Calculations on a C atom (in C12H10Co2O6; bonded to 3 C and Co) of reacted dicobalt hexacarbonyl tert-butylacetylene (rearranged) on bare m-HfO2(-111) surface (adsorbed at an areal density of 0.76/nm²) with r2SCAN ΔSCF on r2SCAN+rVV10 geometries (remark: not checked against measurements; other products may be lower; less sure, as electrons probably drifted into a level that the hole pulls down) yield a core-level C 1s binding-energy shift (relative to C bonded to 2 C and 2 Co in gaseous CCTBA) of 0.09 eV and a final-state (screening) part of the C 1s shift (relative to C bonded to 2 C and 2 Co in gaseous CCTBA) of -0.59 eV. Calculations on a C atom (bonded to 2 H, N and C; one of 4 alike) of intact adsorbed Hf(NEtMe)4 on dehydrated amorphous SiO2 surface exposing strained silicon atoms and bearing 1.4 free OH groups per square nanometer (adsorbed at an areal density of 0.69/nm²) with PBEsol ΔSCF on r2SCAN+rVV10 geometries (remark: not checked against measurements; one small patch, and a learned potential made the glass; the surface is metastable, as it has a lower form; at best metastable, as a reacted form is lower) yield a ΔBE(C 1s) vs. gas-phase TEMAHf (reference C bonded to 2 H, N and C) of 0.16 eV. With PBEsol ΔSCF on r2SCAN+rVV10 geometries, we obtain for a C atom (bonded to H and 2 C, and to Ru of the surface; one of 2 alike) of intact adsorbed Pt(MeCp)Me3 on 0.25 ML O(hcp)/Ru(0001)-(2×2) (adsorbed at an areal density of 0.99/nm²) (remark: not checked against measurements; partly dissociated, with a bond stretched by over 18%) a core-level C 1s binding-energy shift (relative to C bonded to H, 2 C and Pt in gaseous Pt(MeCp)Me3, a mean over 2 such atoms, after adding the adsorbate-free surface's work function) of -1.38 eV. With r2SCAN ΔSCF on r2SCAN+rVV10 geometries, we obtain for a C atom (in C2H5O; bonded to 3 H and C) of reacted EtOH (split into C2H5O (on Zr) and H (on O)) on bare monoclinic ZrO2(001) (coverage 0.93 per nm²) (remark: not checked against measurements; the surface is metastable, as it has a lower form; other products may be lower) a C 1s binding energy shift referenced to gas-phase ethanol (C bonded to 3 H and C) of -0.68 eV, an initial-state part of the C 1s shift (relative to C bonded to 3 H and C in gaseous EtOH) of 0.58 eV and a final-state (screening) part of the C 1s shift (relative to C bonded to 3 H and C in gaseous EtOH) of -1.26 eV. Calculations on a C atom (in C12H33N4Zr; bonded to 3 H and C; C-C 1.53 Å; one of 3 alike) of reacted Zr(NEtMe)4 (turned into C12H33N4Zr (with H from the slab, on O)) on β-Si3N4 (0001) facet functionalized with OH at 6.0/nm² and NH at 6.0/nm² (adsorbed at an areal density of 0.67/nm²) with HSE06 ΔSCF on r2SCAN+rVV10 geometries (remark: not checked against measurements; the surface is metastable, as it has a lower form; other products may be lower) yield a ΔE_B(C 1s) versus C bonded to 3 H and C in Zr(NMeEt)4 vapour of -0.08 eV. Calculations on a C atom (in C12H33HfN4; bonded to 2 H, N and C; C-N 1.46 Å, C-C 1.53 Å; one of 3 alike) of reacted Hf(NEtMe)4 (turned into C12H33HfN4 (with H from the slab, on O)) on a-Al2O3 functionalized with OH at 7.2 groups/nm² (adsorbed at an areal density of 0.45/nm²) with r2SCAN ΔSCF on r2SCAN+rVV10 geometries (remark: not checked against measurements; one small patch, and a learned potential made the glass; the surface is metastable, as it has a lower form; other products may be lower) yield a ΔBE(C 1s) vs. gas-phase TEMAHf (reference C bonded to 2 H, N and C) of -0.03 eV. With r2SCAN ΔSCF on r2SCAN+rVV10 geometries, we obtain for a C atom (in C4CrO4; bonded to O and Cr, and to Rh of the surface; C-O 1.21 Å, C-Cr 1.90 Å, C-surface Rh 2.10 Å) of reacted Cr(CO)6 (split into C4CrO4 (on Rh) and 2 × CO (on Rh)) on clean Rh(111) surface (adsorbed at an areal density of 1.01/nm²) (remark: not checked against measurements; other products may be lower) a C 1s CLS with the bare substrate's work function added, vs. gaseous Cr(CO)6 (C site bonded to O and Cr) of -3.23 eV, an initial-state part of the C 1s shift (relative to C bonded to O and Cr in gaseous Cr(CO)6, after adding the adsorbate-free surface's work function) of -0.03 eV and a final-state (screening) part of the C 1s shift (relative to C bonded to O and Cr in gaseous Cr(CO)6, after adding the adsorbate-free surface's work function) of -3.20 eV. With PBEsol ΔSCF on r2SCAN+rVV10 geometries, we obtain for a C atom (in C8H25N4Ti; bonded to 3 H and N; one of 8 alike) of reacted Ti(NMe2)4 (turned into C8H25N4Ti (with H from the slab, on O)) on hydroxylated (001) surface of anatase TiO2 with 4.7 terminal OH groups per nm² (adsorbed at an areal density of 0.78/nm²) (remark: not checked against measurements; the real surface's full reconstruction is left out; other products may be lower) a core-level C 1s binding-energy shift relative to C bonded to 3 H and N in gaseous Ti(NMe2)4, a mean over 8 such atoms of 0.38 eV. Calculations on a C atom (bonded to 3 H and C; 2.5 Å above the adsorbate-free surface's top heavy atom) of intact adsorbed AlEt3 on clean AlN(10-10) slab (adsorbed at an areal density of 1.08/nm²) with r2SCAN ΔSCF on r2SCAN+rVV10 geometries (remark: not checked against measurements; partly dissociated, with a bond stretched by over 18%; at best metastable, as a reacted form is lower) yield a shift in carbon 1s binding energy from that of carbon bonded to 3 H and one C in the gas-phase AlEt3 monomer of -0.56 eV, a ΔE_IS(C 1s) vs. C bonded to 3 H and C in gaseous AlEt3 of 0.92 eV and a ΔE_FS(C 1s) relative to C bonded to 3 H and C in gaseous Al(C2H5)3 of -1.48 eV. With PBEsol ΔSCF on r2SCAN+rVV10 geometries, we obtain for a C atom (bonded to 3 F, and to O of the surface) of intact adsorbed CF3 on O-covered Ir(111) (0.25 ML, fcc sites, 2×2) (adsorbed at an areal density of 0.98/nm²) (remark: not checked against measurements; a bond of the surface opens) a shift in C 1s core ionisation energy (binding energy plus adsorbate-free surface work function) relative to carbon attached to 4 H in CH4 gas of 6.00 eV. With HSE06 ΔSCF, we obtain for a C atom (bonded to 1 P at 1.80 Å and 3 Si at 1.90 to 1.96 Å; bonded to the added P; 1.3 Å into the 4H-SiC from the interface at the Si face (0001) of 4H-SiC) at a C dangling bond (backed by three C, a C on a Si site of the top layer) with P in place of the C (charge +1; spin moment 1 μB; 0.8 Å into the 4H-SiC from the interface at the Si face (0001) of 4H-SiC) in a stack of polar-face SiO2/4H-SiC interface model 4 (remark: atoms' shifts narrowly missed their lab check; one small model of the interface; the mean of any spin-split line) a C 1s core-level shift relative to the same atom in the defect-free structure of 0.72 eV.